First-principles data

At the PBEsol level, Ga transport along the coincidence interface of Rh(111) with α-Al2O3(0001), Al-terminated (matched at 3:1 surface cells, rotated by 30°, Al2O3 strained by -2.2% and -2.2%) (remark: the same calculation in r2SCAN missed its lab check; an idealized interface; the cell's two interfaces act on each other across the thin layer) shows an energy of the substitutional Ga above the most stable state of Ga there of 0.00 eV and an energy of the pair of substitutional Ga and a vacancy on Rh sites above the most stable state of Ga there of 0.43 eV.